First-principles data

an isolated pair of neutral H atoms (lowest electronic state found, spin-unrestricted) was studied in scalar-relativistic r2SCAN, where its ⟨S^2⟩ at 0.05 Å separation equals 0.00, its ⟨S^2⟩ at 0.07 Å separation equals 0.00, its ⟨S^2⟩ at 0.1 Å separation equals 0.00, its ⟨S^2⟩ at 0.125 Å separation equals 0.00, its ⟨S^2⟩ at 0.15 Å separation equals 0.00 and its ⟨S^2⟩ at 0.2 Å separation equals 0.00. Within scalar-relativistic r2SCAN, an isolated neutral Ba–Re atom pair (lowest unrestricted SCF solution located) is found to have a ⟨S^2⟩ at 1.5 Å separation of 0.75, a ⟨S^2⟩ at 1.6 Å separation of 0.75, a ⟨S^2⟩ at 1.8 Å separation of 0.76, a ⟨S^2⟩ at 2 Å separation of 3.82, a ⟨S^2⟩ at 2.2 Å separation of 3.88 and a ⟨S^2⟩ at 2.4 Å separation of 3.91. Within scalar-relativistic r2SCAN, an isolated pair of neutral He and B atoms (lowest electronic state found, spin-unrestricted) is found to have a ⟨S^2⟩ at 0.6 Å separation of 3.75, a ⟨S^2⟩ at 0.7 Å separation of 3.75, a ⟨S^2⟩ at 0.8 Å separation of 3.75, a ⟨S^2⟩ at 0.9 Å separation of 3.75, a ⟨S^2⟩ at 1 Å separation of 0.76 and a ⟨S^2⟩ at 1.1 Å separation of 0.76. Within scalar-relativistic r2SCAN, an isolated neutral Sc–Te atom pair (lowest unrestricted SCF solution located) is found to have a ⟨S^2⟩ at 2 Å separation of 0.76 and a ⟨S^2⟩ at 2.2 Å separation of 0.76. Within scalar-relativistic r2SCAN, an isolated neutral W–Pt atom pair (lowest unrestricted SCF solution located) is found to have a ⟨S^2⟩ at 1.6 Å separation of 2.13, a ⟨S^2⟩ at 1.8 Å separation of 2.31, a ⟨S^2⟩ at 2 Å separation of 6.03 and a ⟨S^2⟩ at 2.2 Å separation of 6.05. an isolated neutral V–Hg atom pair (lowest unrestricted SCF solution located) was studied in scalar-relativistic r2SCAN, where its ⟨S^2⟩ at 0.7 Å separation equals 3.77, its ⟨S^2⟩ at 0.8 Å separation equals 3.77, its ⟨S^2⟩ at 0.9 Å separation equals 3.77, its ⟨S^2⟩ at 1 Å separation equals 3.77, its ⟨S^2⟩ at 1.1 Å separation equals 3.77 and its ⟨S^2⟩ at 1.2 Å separation equals 8.76. Within scalar-relativistic r2SCAN, an isolated pair of neutral Sc and La atoms (lowest electronic state found, spin-unrestricted) is found to have a ⟨S^2⟩ at 0.7 Å separation of 0.00, a ⟨S^2⟩ at 0.8 Å separation of 0.00, a ⟨S^2⟩ at 0.9 Å separation of 0.00, a ⟨S^2⟩ at 1 Å separation of 2.05, a ⟨S^2⟩ at 1.1 Å separation of 2.01 and a ⟨S^2⟩ at 1.2 Å separation of 6.01. Within scalar-relativistic r2SCAN, an isolated neutral Se–Nb atom pair (lowest unrestricted SCF solution located) is found to have a ⟨S^2⟩ at 1.3 Å separation of 3.76, a ⟨S^2⟩ at 1.4 Å separation of 3.76, a ⟨S^2⟩ at 1.5 Å separation of 3.76, a ⟨S^2⟩ at 1.6 Å separation of 3.76, a ⟨S^2⟩ at 1.8 Å separation of 3.77 and a ⟨S^2⟩ at 2 Å separation of 3.79. an isolated pair of neutral Nb and Ta atoms (lowest electronic state found, spin-unrestricted) was studied in scalar-relativistic r2SCAN, where its ⟨S^2⟩ at 0.8 Å separation equals 0.00, its ⟨S^2⟩ at 0.9 Å separation equals 0.00, its ⟨S^2⟩ at 1 Å separation equals 0.00, its ⟨S^2⟩ at 1.1 Å separation equals 0.00, its ⟨S^2⟩ at 1.2 Å separation equals 0.00 and its ⟨S^2⟩ at 1.3 Å separation equals 0.00. an isolated neutral Co–Cs atom pair (lowest unrestricted SCF solution located) was studied in scalar-relativistic r2SCAN, where its ⟨S^2⟩ at 0.3 Å separation equals 2.01, its ⟨S^2⟩ at 0.35 Å separation equals 2.00, its ⟨S^2⟩ at 0.4 Å separation equals 1.00, its ⟨S^2⟩ at 0.45 Å separation equals 2.01, its ⟨S^2⟩ at 0.5 Å separation equals 1.02 and its ⟨S^2⟩ at 0.6 Å separation equals 2.01. an isolated neutral Cl–Re atom pair (lowest unrestricted SCF solution located) was studied in scalar-relativistic r2SCAN, where its ⟨S^2⟩ at 0.7 Å separation equals 2.01, its ⟨S^2⟩ at 0.8 Å separation equals 2.01, its ⟨S^2⟩ at 0.9 Å separation equals 2.02, its ⟨S^2⟩ at 1 Å separation equals 2.01, its ⟨S^2⟩ at 1.1 Å separation equals 0.00 and its ⟨S^2⟩ at 1.2 Å separation equals 0.00. an isolated neutral Cr–Tc atom pair (lowest unrestricted SCF solution located) was studied in scalar-relativistic r2SCAN, where its ⟨S^2⟩ at 1.2 Å separation equals 0.78, its ⟨S^2⟩ at 1.3 Å separation equals 0.79, its ⟨S^2⟩ at 1.4 Å separation equals 0.93, its ⟨S^2⟩ at 1.5 Å separation equals 0.88, its ⟨S^2⟩ at 1.6 Å separation equals 1.14 and its ⟨S^2⟩ at 1.8 Å separation equals 2.02. an isolated neutral Al–Bi atom pair (lowest unrestricted SCF solution located) was studied in scalar-relativistic r2SCAN, where its ⟨S^2⟩ at 0.25 Å separation equals 2.01, its ⟨S^2⟩ at 0.3 Å separation equals 2.00, its ⟨S^2⟩ at 0.35 Å separation equals 2.00, its ⟨S^2⟩ at 0.4 Å separation equals 2.00, its ⟨S^2⟩ at 0.45 Å separation equals 2.00 and its ⟨S^2⟩ at 0.5 Å separation equals 2.01. an isolated pair of neutral Ca and Co atoms (lowest electronic state found, spin-unrestricted) was studied in scalar-relativistic r2SCAN, where its ⟨S^2⟩ at 1.1 Å separation equals 0.75, its ⟨S^2⟩ at 1.2 Å separation equals 0.75, its ⟨S^2⟩ at 1.3 Å separation equals 0.75, its ⟨S^2⟩ at 1.4 Å separation equals 0.75, its ⟨S^2⟩ at 1.5 Å separation equals 0.76 and its ⟨S^2⟩ at 1.6 Å separation equals 0.76. an isolated neutral Al–Mo atom pair (lowest unrestricted SCF solution located) was studied in scalar-relativistic r2SCAN, where its ⟨S^2⟩ at 1.1 Å separation equals 0.76, its ⟨S^2⟩ at 1.2 Å separation equals 3.77, its ⟨S^2⟩ at 1.3 Å separation equals 3.77, its ⟨S^2⟩ at 1.4 Å separation equals 3.77, its ⟨S^2⟩ at 1.5 Å separation equals 3.79 and its ⟨S^2⟩ at 1.6 Å separation equals 3.81. Within scalar-relativistic r2SCAN, an isolated neutral Fe–Br atom pair (lowest unrestricted SCF solution located) is found to have a ⟨S^2⟩ at 1.2 Å separation of 3.76, a ⟨S^2⟩ at 1.3 Å separation of 3.76, a ⟨S^2⟩ at 1.4 Å separation of 3.76, a ⟨S^2⟩ at 1.5 Å separation of 3.76, a ⟨S^2⟩ at 1.6 Å separation of 3.76 and a ⟨S^2⟩ at 1.8 Å separation of 3.78. an isolated pair of neutral Ar and Os atoms (lowest electronic state found, spin-unrestricted) was studied in scalar-relativistic r2SCAN, where its ⟨S^2⟩ at 2.2 Å separation equals 6.01, its ⟨S^2⟩ at 2.4 Å separation equals 6.01, its ⟨S^2⟩ at 2.6 Å separation equals 6.01, its ⟨S^2⟩ at 2.8 Å separation equals 6.01, its ⟨S^2⟩ at 3 Å separation equals 6.02 and its ⟨S^2⟩ at 3.25 Å separation equals 6.02. Within scalar-relativistic r2SCAN, an isolated neutral Co–Hf atom pair (lowest unrestricted SCF solution located) is found to have a ⟨S^2⟩ at 0.7 Å separation of 3.75, a ⟨S^2⟩ at 0.8 Å separation of 0.96, a ⟨S^2⟩ at 0.9 Å separation of 0.86, a ⟨S^2⟩ at 1 Å separation of 0.88, a ⟨S^2⟩ at 1.1 Å separation of 0.92 and a ⟨S^2⟩ at 1.2 Å separation of 0.94. Within scalar-relativistic r2SCAN, an isolated neutral Al–Zr atom pair (lowest unrestricted SCF solution located) is found to have a ⟨S^2⟩ at 1.8 Å separation of 0.77, a ⟨S^2⟩ at 2 Å separation of 0.81, a ⟨S^2⟩ at 2.2 Å separation of 8.76 and a ⟨S^2⟩ at 2.4 Å separation of 8.76. an isolated neutral He–Se atom pair (lowest unrestricted SCF solution located) was studied in scalar-relativistic r2SCAN, where its ⟨S^2⟩ at 0.07 Å separation equals 0.00, its ⟨S^2⟩ at 0.1 Å separation equals 0.00, its ⟨S^2⟩ at 0.125 Å separation equals 0.00, its ⟨S^2⟩ at 0.15 Å separation equals 0.00, its ⟨S^2⟩ at 0.2 Å separation equals 0.00 and its ⟨S^2⟩ at 0.25 Å separation equals 0.00. an isolated pair of neutral Ne and Bi atoms (lowest electronic state found, spin-unrestricted) was studied in scalar-relativistic r2SCAN, where its ⟨S^2⟩ at 1.2 Å separation equals 0.76, its ⟨S^2⟩ at 1.3 Å separation equals 0.76, its ⟨S^2⟩ at 1.4 Å separation equals 0.76, its ⟨S^2⟩ at 1.5 Å separation equals 0.75, its ⟨S^2⟩ at 1.6 Å separation equals 0.75 and its ⟨S^2⟩ at 1.8 Å separation equals 0.75. Within scalar-relativistic r2SCAN, an isolated neutral F–Cr atom pair (lowest unrestricted SCF solution located) is found to have a ⟨S^2⟩ at 0.4 Å separation of 0.78, a ⟨S^2⟩ at 0.45 Å separation of 0.78, a ⟨S^2⟩ at 0.5 Å separation of 0.75, a ⟨S^2⟩ at 0.6 Å separation of 0.75, a ⟨S^2⟩ at 0.7 Å separation of 0.75 and a ⟨S^2⟩ at 0.8 Å separation of 0.75. an isolated neutral Ni–Rh atom pair (lowest unrestricted SCF solution located) was studied in scalar-relativistic r2SCAN, where its ⟨S^2⟩ at 1.3 Å separation equals 0.77, its ⟨S^2⟩ at 1.4 Å separation equals 0.76, its ⟨S^2⟩ at 1.5 Å separation equals 3.76, its ⟨S^2⟩ at 1.6 Å separation equals 3.76, its ⟨S^2⟩ at 1.8 Å separation equals 3.77 and its ⟨S^2⟩ at 2 Å separation equals 3.79. Within scalar-relativistic r2SCAN, an isolated neutral Fe–W atom pair (lowest unrestricted SCF solution located) is found to have a ⟨S^2⟩ at 0.3 Å separation of 6.03, a ⟨S^2⟩ at 0.35 Å separation of 6.01, a ⟨S^2⟩ at 0.4 Å separation of 6.03, a ⟨S^2⟩ at 0.45 Å separation of 6.01, a ⟨S^2⟩ at 0.5 Å separation of 6.01 and a ⟨S^2⟩ at 0.6 Å separation of 6.01. Within scalar-relativistic r2SCAN, an isolated neutral Y–Os atom pair (lowest unrestricted SCF solution located) is found to have a ⟨S^2⟩ at 1.4 Å separation of 0.76, a ⟨S^2⟩ at 1.5 Å separation of 0.76, a ⟨S^2⟩ at 1.6 Å separation of 0.76, a ⟨S^2⟩ at 1.8 Å separation of 0.76 and a ⟨S^2⟩ at 2 Å separation of 0.81. Within scalar-relativistic r2SCAN, an isolated neutral Al–In atom pair (lowest unrestricted SCF solution located) is found to have a ⟨S^2⟩ at 1.8 Å separation of 2.03, a ⟨S^2⟩ at 2 Å separation of 2.03, a ⟨S^2⟩ at 2.2 Å separation of 2.02 and a ⟨S^2⟩ at 2.4 Å separation of 2.01. an isolated neutral Mg–Ga atom pair (lowest unrestricted SCF solution located) was studied in scalar-relativistic r2SCAN, where its ⟨S^2⟩ at 0.5 Å separation equals 0.76, its ⟨S^2⟩ at 0.6 Å separation equals 0.76, its ⟨S^2⟩ at 0.7 Å separation equals 1.19, its ⟨S^2⟩ at 0.8 Å separation equals 3.75, its ⟨S^2⟩ at 0.9 Å separation equals 3.75 and its ⟨S^2⟩ at 1 Å separation equals 3.75. an isolated pair of neutral F and In atoms (lowest electronic state found, spin-unrestricted) was studied in scalar-relativistic r2SCAN, where its ⟨S^2⟩ at 0.2 Å separation equals 2.01, its ⟨S^2⟩ at 0.25 Å separation equals 2.01, its ⟨S^2⟩ at 0.3 Å separation equals 2.01, its ⟨S^2⟩ at 0.35 Å separation equals 2.01, its ⟨S^2⟩ at 0.4 Å separation equals 2.02 and its ⟨S^2⟩ at 0.45 Å separation equals 2.03. an isolated neutral Pt–Au atom pair (lowest unrestricted SCF solution located) was studied in scalar-relativistic r2SCAN, where its ⟨S^2⟩ at 1 Å separation equals 0.76, its ⟨S^2⟩ at 1.1 Å separation equals 0.86, its ⟨S^2⟩ at 1.2 Å separation equals 3.76, its ⟨S^2⟩ at 1.3 Å separation equals 1.54, its ⟨S^2⟩ at 1.4 Å separation equals 0.76 and its ⟨S^2⟩ at 1.5 Å separation equals 0.76. Within scalar-relativistic r2SCAN, an isolated neutral K–Cr atom pair (lowest unrestricted SCF solution located) is found to have a ⟨S^2⟩ at 1.1 Å separation of 3.76, a ⟨S^2⟩ at 1.2 Å separation of 3.77, a ⟨S^2⟩ at 1.3 Å separation of 3.78, a ⟨S^2⟩ at 1.4 Å separation of 3.81, a ⟨S^2⟩ at 1.5 Å separation of 8.78 and a ⟨S^2⟩ at 1.6 Å separation of 8.80. Within scalar-relativistic r2SCAN, an isolated pair of neutral P and Os atoms (lowest electronic state found, spin-unrestricted) is found to have a ⟨S^2⟩ at 1.2 Å separation of 0.76, a ⟨S^2⟩ at 1.3 Å separation of 0.76, a ⟨S^2⟩ at 1.4 Å separation of 0.75, a ⟨S^2⟩ at 1.5 Å separation of 0.76, a ⟨S^2⟩ at 1.6 Å separation of 0.76 and a ⟨S^2⟩ at 1.8 Å separation of 0.77. an isolated neutral Li–Re atom pair (lowest unrestricted SCF solution located) was studied in scalar-relativistic r2SCAN, where its ⟨S^2⟩ at 0.4 Å separation equals 1.00, its ⟨S^2⟩ at 0.45 Å separation equals 1.00, its ⟨S^2⟩ at 0.5 Å separation equals 2.01, its ⟨S^2⟩ at 0.6 Å separation equals 2.02, its ⟨S^2⟩ at 0.7 Å separation equals 1.00 and its ⟨S^2⟩ at 0.8 Å separation equals 1.00.